{"formula": "Mg-substituted wurtzite AlN, 12.5% on cation sites, with 4.17% of N sites vacant to compensate", "case": "no applied stress, one SQS realization with cell contents Al₄₂Mg₆N₄₆", "xc": "r2SCAN+rVV10", "remark": "this method missed its lab check", "electromechanical coupling kt² [%]": 10.3}
{"formula": "wurtzite GaN with Y on 16.7% of the cation sites", "case": "(0001) film at +1% biaxial strain, one quasi-random Ga40Y8N48 cell", "xc": "DFT-LDA", "remark": "not checked against measurements", "electromechanical coupling kt² [%]": 8.0}
{"formula": "wurtzite AlN with B on 16.7% of the cation sites", "case": "(0001) film at -2% biaxial strain, one quasi-random Al40B8N48 cell", "xc": "r2SCAN meta-GGA", "remark": "the same calculation in r2SCAN+rVV10 missed its lab check; linear only in small strains; functionals disagree widely", "electromechanical coupling kt² [%]": 0.9}
{"formula": "wurtzite AlN with Mg on 4.17% of the cation sites and Sn on 4.17% of the cation sites", "case": "stress-free, one quasi-random Al44Mg2Sn2N48 cell", "xc": "DFT-LDA", "remark": "the same calculation in r2SCAN+rVV10 missed its lab check", "electromechanical coupling kt² [%]": 8.3}
{"formula": "wurtzite GaN co-doped with Mg (16.7% of cation sites) and Zr (16.7% of cation sites)", "case": "no applied stress, one SQS realization with cell contents Ga₃₂Mg₈Zr₈N₄₈", "xc": "r2SCAN+rVV10", "remark": "not checked against measurements", "electromechanical coupling kt² [%]": 10.3}
{"formula": "wurtzite GaN co-doped with Ca (25% of cation sites) and Si (25% of cation sites)", "case": "no applied stress, one SQS realization with cell contents Ga₂₄Ca₁₂Si₁₂N₄₈", "xc": "r2SCAN meta-GGA", "remark": "not checked against measurements", "electromechanical coupling kt² [%]": 5.0}
{"formula": "wurtzite GaN with Mg on 4.17% of the cation sites and Nb on 2.08% of the cation sites", "case": "stress-free, one quasi-random Ga45Mg2NbN48 cell", "xc": "DFT (PBEsol)", "remark": "not checked against measurements", "electromechanical coupling kt² [%]": 1.8}
{"formula": "wurtzite GaN with Zn on 16.7% of the cation sites and Ta on 8.33% of the cation sites", "case": "stress-free, one quasi-random Ga36Zn8Ta4N48 cell", "xc": "DFT-LDA", "remark": "not checked against measurements", "electromechanical coupling kt² [%]": 2.4}
{"formula": "ZnO (wurtzite)", "case": "(0001)-oriented film, -3% biaxial strain", "xc": "r2SCAN meta-GGA", "remark": "not checked against measurements", "electromechanical coupling kt² [%]": 3.8}
{"formula": "wurtzite AlN with Sr on 12.5% of the cation sites and Ge on 12.5% of the cation sites", "case": "stress-free, one quasi-random Al36Sr6Ge6N48 cell", "xc": "DFT (PBEsol)", "remark": "the same calculation in r2SCAN+rVV10 missed its lab check", "electromechanical coupling kt² [%]": 5.0}
{"formula": "wurtzite AlN with Ga on 16.7% of the cation sites and La on 16.7% of the cation sites", "case": "stress-free, one quasi-random Al32Ga8La8N48 cell", "xc": "DFT-LDA", "remark": "the same calculation in r2SCAN+rVV10 missed its lab check", "electromechanical coupling kt² [%]": 4.3}
{"formula": "wurtzite AlN with Sc on 25% of the cation sites", "case": "(0001) film at +3% biaxial strain, one quasi-random Al36Sc12N48 cell", "xc": "DFT (PBEsol)", "remark": "the same calculation in r2SCAN+rVV10 missed its lab check", "electromechanical coupling kt² [%]": 37.9}
{"formula": "GaN (wurtzite)", "case": "(0001)-oriented film, +3% biaxial strain", "xc": "DFT (PBEsol)", "remark": "not checked against measurements", "electromechanical coupling kt² [%]": 3.5}
{"formula": "wurtzite AlN co-doped with Mg (25% of cation sites) and V (12.5% of cation sites)", "case": "no applied stress, one SQS realization with cell contents Al₃₀Mg₁₂V₆N₄₈", "xc": "DFT-LDA", "remark": "the same calculation in r2SCAN+rVV10 missed its lab check; the gap is narrow, which makes responses unsure", "electromechanical coupling kt² [%]": 11.9}
{"formula": "wurtzite AlN with Mg on 8.33% of the cation sites and Sn on 8.33% of the cation sites", "case": "stress-free, one quasi-random Al40Mg4Sn4N48 cell", "xc": "DFT-LDA", "remark": "the same calculation in r2SCAN+rVV10 missed its lab check", "electromechanical coupling kt² [%]": 9.4}
{"formula": "wurtzite ZnO co-doped with Na (4.17% of cation sites) and B (4.17% of cation sites)", "case": "no applied stress, one SQS realization with cell contents Zn₄₄Na₂B₂O₄₈", "xc": "r2SCAN+rVV10", "remark": "not checked against measurements", "electromechanical coupling kt² [%]": 7.8}